Computed values

Compound; System; Functional; Remark; ΔE_seg for the most stable segregation site, bulk Rh substitutional reference (negative = attractive) [eV]
F at the Σ9 symmetric tilt grain boundary with [1-10] tilt axis and (114) habit plane in fcc Rh; 1 solute atom per 1.23 nm²; RPBE; the same calculation in r2SCAN missed its lab check; -0.77